Computed values

1. Al (Fm-3m), substitutional Ru on the Al site at the 1/2⟨110⟩ 60° dislocation, slip vector 1/2⟨110⟩ on (111), line sense along ⟨110⟩, one defect per 8.5 Å of dislocation length: GGA-PBEsol (remark: the same calculation in r2SCAN missed its lab check) binding energy to the dislocation (positive if they attract) 0.25 eV
2. Si (Fd-3m), Pb on Si's site at the 30° Shockley partial, Burgers vector 1/6⟨112⟩, line along ⟨110⟩, glide plane (111), core structure: glide set, with its core atoms paired along the line, one defect per 15.4 Å of line: r²SCAN (remark: this method missed its lab check) binding energy to the dislocation (positive if they attract, Fermi level 0.14 eV above the valence band) 0.41 eV, binding energy to the dislocation (positive if they attract, Fermi level 0.73 eV above the valence band) 0.41 eV
3. SiC (P6$_{3}$mc), Al interstitial at the Si-core 90° basal Shockley partial dislocation, 4H polytype, Burgers vector 1/3⟨1-100⟩, line along ⟨11-20⟩, glide plane (0001), core structure: glide set, with the double-period reconstruction, one defect per 12.3 Å of line: HSE06 on r2SCAN geometries (remark: the same calculation in r2SCAN missed its lab check in Si) binding energy to the dislocation (positive if they attract, Fermi level 0.6 eV above the valence band) 0.98 eV, binding energy to the dislocation (positive if they attract, Fermi level 2.91 eV above the valence band) 4.28 eV
4. GaAs (F-43m), Be_Ga at the As core of the 90° Shockley partial dislocation, Burgers vector 1/6⟨112⟩, line along ⟨110⟩, glide plane (111), core structure: glide set, with the double-period reconstruction, one defect per 16.0 Å of line: dielectric-dependent r2SCAN hybrid on r2SCAN geometries (remark: the same calculation in r2SCAN missed its lab check in Si; includes the potential of a charged line, which depends on the cell) binding energy to the dislocation (positive if they attract, charge -1) 0.42 eV
5. Rh (Fm-3m), Sn on Rh's site at the 1/2⟨110⟩ edge dislocation, Burgers vector 1/2⟨110⟩, line along ⟨112⟩, glide plane (111), one defect per 9.3 Å of line: r2SCAN on PBEsol geometries (remark: this method missed its lab check in other metals) binding energy to the dislocation (positive if they attract) 0.63 eV
6. Ru (P6$_{3}$/mmc), interstitial Cl atom at a basal edge dislocation with b = 1/3⟨11-20⟩, b = 1/3⟨11-20⟩, line direction ⟨1-100⟩, slip plane (0001), one defect per 9.3 Å of dislocation line: GGA-PBEsol (remark: the same calculation in r2SCAN missed its lab check in other metals) binding energy to the dislocation (positive if they attract) 5.38 eV
7. Mo (Im-3m), substitutional In on the Mo site at the 1/2⟨111⟩ screw dislocation, dislocation with b = 1/2⟨111⟩ lying along ⟨111⟩, defect–image distance 8.1 Å along the line: RPBE on PBEsol geometries (remark: the same calculation in r2SCAN missed its lab check in other metals) binding energy to the dislocation (positive if they attract) 0.59 eV
8. GaN (P6$_{3}$mc), Mg substituting for Ga at a mixed (a+c) threading dislocation, Burgers vector b = 1/3⟨11-23⟩, ξ ∥ [0001], glide plane (1-100), most stable core structure found, defect spacing of 10.4 Å along the dislocation line: r²SCAN (remark: this method missed its lab check in Si; may not be converged with the cell's size; an atom probe ranks the edge and mixed cores the other way; the clean core glided as it trapped holes) binding energy to the dislocation (positive if they attract, Fermi level 0.5 eV above the valence band) 1.53 eV, binding energy to the dislocation (positive if they attract, Fermi level 1.99 eV above the valence band) 0.94 eV